Within r²SCAN+rVV10, a free-standing (111) film of 8 cation layers cut from polar orthorhombic (Pca21) HfO2 (polar axis c, bare) (remark: not checked against measurements) is found to have an average net cation charge from Bader analysis in cation layer 1, counted from the face with positive bound charge of 2.63 e, an average net cation charge from Bader analysis in cation layer 2, counted from the face with positive bound charge of 2.66 e, an average net cation charge from Bader analysis in cation layer 3, counted from the face with positive bound charge of 2.66 e, an average net cation charge from Bader analysis in cation layer 4, counted from the face with positive bound charge of 2.66 e, an average net cation charge from Bader analysis in cation layer 5, counted from the face with positive bound charge of 2.66 e and an average net cation charge from Bader analysis in cation layer 6, counted from the face with positive bound charge of 2.66 e.